GGA-PBEsol predicts that Zr substituting for Sr in SrGeO3 [Pm-3m] (1 in 8) has a substitutional energy of 1.00 eV.
MACE-MPA-0 (machine-learned potential) gives Sr2Mg2Zn3AuGa4 [Cm] an atomic volume of 21.5 A^3/atom.
HISS predicts that Ta10BiSb [C2/m] (remark: doubtful: it includes the strain energy of another functional's geometry) has a mixing enthalpy with respect to Cmmm Ta5Bi and Cmmm Ta5Sb of 2.510 meV/atom.
BEEF-vdW gives the (110) surface of Zr2CoNiSb2 [I-42d] (8.5 Å film) (remark: doubtful: it includes the strain energy of another functional's geometry) a surface energy γ of 1.33 J m⁻².
GGA-PBEsol predicts that Co8Ni2Pt [C2/m] has an E_f of 0.00 eV per atom.
AM05 predicts that a (110)-oriented surface of AuAg5 [P4/mmm] (4.1 Å thick film) has an E_vac − EF of 4.41 eV.
r²SCAN gives a slab model of the (001) surface of Y5GeTe4 (approximately 9 Å thick, with La on the outermost Y sites) an E_vac − EF of 2.83 eV.
r²SCAN gives the (010) surface of CuGe2As3 [Imm2] (17.7 Å film) an average nearest-neighbor distance of 2.403 Å, a vertical distance between the film's topmost and bottommost nuclei of 16.42 Å and a minimum atomic pair distance r_min of 2.340 Å.
r²SCAN gives Y6AlTe2 [P-62m] a unit cell dimension a of 8.298 Å and a unit cell dimension c of 4.266 Å.
r2SCAN+rVV10 gives a substitutional Na impurity at the Li site in CsLiHgTe2 [I-4m2] (1 out of 5) a substitutional energy of 0.22 eV.
HSE06 gives a (11-20)-oriented surface of CaAg2Se2 [P-3m1] (6.4 Å thick film) a CBM depth below vacuum of 3.40 eV.
GGA-PBEsol gives TaCo7 [Fm-3m] a N(E) within ~0.4 eV of EF of 1.194 states/eV per atom, a spin polarization near EF of -40.36 % and a maximum site-projected spin moment of 1.794 Bohr magnetons.
r²SCAN predicts that Cd5Se4Te [I-4] has a conduction-band effective mass of 0.09 mₑ.
r²SCAN predicts that Sn substituting for In (next to 4 P) in In2Al5P4Sb3 [Cm] (10% Sn) has a total magnetic moment per cell of 1 Bohr magnetons and a maximum site-projected spin moment of 0.167 Bohr magnetons.
HISS gives a (100)-oriented surface of iridium tetrafluoride (IrF4) [Fdd2] (7.0 Å thick film) a theoretical energy band gap of 1.03 eV.
GGA-PBEsol predicts that a substitutional Sc impurity at the Pu site in PuIr2 [Fd-3m] (1 out of 8) has a N(E) within ~0.4 eV of EF of 1.995 states/eV per atom, a spin polarization near EF of 68.76 %, a total magnetic moment per cell of 33.44 Bohr magnetons and a maximum site-projected spin moment of 4.748 Bohr magnetons.
revTPSS gives Co2Al5 [P63/mmc] (remark: doubtful: it includes the strain energy of another functional's geometry) an E_f of -0.44 eV per atom. Experimentally, it has a formation enthalpy of -294 kJ/mol (ε).
HSE12s predicts that a (110)-oriented surface of AgCuSn [F-43m] (8.6 Å thick film) has a theoretical energy band gap of 0.00 eV.
HSE12 gives CoNi2Zn [I4/mmm] a N(E) within ~0.2 eV of EF of 0.281 states/eV per atom, a spin polarization near EF of -19.54 % and a maximum site-projected spin moment of 2.113 Bohr magnetons.
GGA-PBEsol predicts that a substitutional Co impurity at the Fe site (14-fold site) in NbV4Fe5 [P4/mmm] (1 out of 20) has a substitutional energy of 0.18 eV.
DD-PBE0 predicts that Cs2LiTlCl6 [Fm-3m] (remark: doubtful) has a theoretical width of the largest electronic gap close to EF of 3.842 eV.
r²SCAN predicts that a (001)-oriented surface of wolframite-type iron tungstate (7.4 Å thick film) has a surface energy γ of 1.10 J m⁻².
PET-OMAD-S (machine-learned potential) predicts that a (100)-oriented surface of CaPtPdGa2 [P4/nmm] (8.2 Å thick film) has a surface energy γ of 1.04 J m⁻².
N12 gives a (100)-oriented surface of ordered Hf0.5Ti0.5Si2 [Pmma] (9.0 Å thick film) a N(E) within ~0.2 eV of EF of 0.379 states/eV per atom.
LAK gives the (001) surface of scheelite-type CaMoO4 [I41/a] (11.3 Å film) a VBM depth below vacuum of 7.75 eV.
HSE12s gives the (010) surface of HfNb2MoC4 [C2/m] (6.3 Å film) a N(E) within ~0.2 eV of EF of 0.304 states/eV per atom.
HSE06 gives the (11-20) surface of LaFeO3 [R-3c] (10.9 Å film) (remark: doubtful) a VBM depth below vacuum of 4.83 eV.
MACE-MPA-0 (machine-learned potential) predicts that a neutral missing F atom in copper(III) fluoride (CuF3) [P6322] (Cu-rich case, periodic cell with 24 atoms) has a defect formation enthalpy ΔHf of -1.00 eV.
r2SCAN+SOC gives LaCu2SnSb [Cmme] a N(E) within ~0.4 eV of EF of 0.193 states/eV per atom.
HSE06 gives a neutral missing Si atom (next to 3 Ge and 1 Sn) in ordered Sn0.25Ge0.5625Si0.1875 [P1] (32-atom supercell, referenced to the pure elements) (remark: doubtful: it includes the strain energy of another functional's geometry) a defect formation enthalpy ΔHf of 1.90 eV.
GGA-PBEsol gives a substitutional Co impurity at the Nb site in niobium monoxide (NbO) [Pm-3m] (1 out of 12) a N(E) within ~0.4 eV of EF of 0.414 states/eV per atom, a spin polarization near EF of 1.98 %, a total magnetic moment per cell of 1.516 Bohr magnetons and a maximum site-projected spin moment of 1.462 Bohr magnetons.
HSE06 gives the (110) surface of Ta2WCu [P4/mmm] (4.6 Å film) a theoretical energy band gap of 0.00 eV.